Formula, Space group, Theory, Remark, Mean electron mass [m_e]
CdHg5S2Se4, P1, HSE06, doubtful: the gap is so narrow that the bands may be inverted, 0.03